First-principles data

Crystal	Symmetry	System	Method	Result
Cu5Ni3	P4mm	under uniaxial strain of +2% in the [110] direction, other dimensions fixed	r²SCAN	mean nearest-neighbour (NN) spacing 2.483 angstrom; shortest Ni nearest-neighbour distance 2.468 angstrom; longest Ni bond length in the first coordination shell 2.544 angstrom
Ru2ScZr2Mg	I4/mmm	-	GGA-PBEsol	formation energy per atom -0.41 eV atom⁻¹